First-principles data

Task: estimate the r²SCAN+rVV10 result for the reaction NH3(g) → NH2* + H* (dissociative adsorption) at two neighbouring top atoms (bare C and bare C) on 4H-SiC(0001̄) with all other sites capped by H (0.98 nm² surface cell).
Answer: new N-C bond length in the product 1.50 Å and new H-C bond length in the product 1.10 Å